Within r2SCAN, the W-rich antiphase boundary on (0 0 1) with displacement vector 1/3[0 0 -1] in C11b WSi2 (remark: not checked against measurements) is found to have an APB energy, Si-rich limit (μ_Si of elemental Si) of 1.471 J/m2.